DFT results

rev-vdW-DF2 predicts that the band of the antisymmetric N-C stretch of CH3 bonded to N (mixed with the rock of CH3 bonded to N; the 3rd highest in wavenumber of 3 such; one mode per cell) at the reacting site after the step Hf-O-H* + SiH(NMe2)3 → Hf-O-SiH(NMe2)2* + HNMe2 (earlier: HfCl4 binds at O-H and loses Cl as HCl, then H2O replaces the grafted group's Cl with OH, releasing HCl (three times)) on hydroxylated α-cristobalite SiO<sub>2</sub>(101) (single silanols, 4.9 OH/nm²) (1.6 nm² surface cell) (remark: not checked against measurements; the product may have lower forms) has an out-of-plane IR intensity per cell of 24 km/mol.